{"compound": "a-InGaO (In:Ga = 1:2)", "system": "O atom (bonded to 1 In and 2 Ga; 2.66 Å from the defect) at an O vacancy holding one H (charge +1; as H on metal; the missing O was bonded to 1 In and 2 Ga; nearest metals Ga at 1.8 Å, Ga at 1.9 Å, In at 2.1 Å, Ga at 3.0 Å and Ga at 3.3 Å)", "method": "LAK on r2SCAN geometries", "remark": "such values missed their lab check; a learned potential made the glass", "quadrupole coupling C_Q of ¹⁷O [MHz]": 5.29}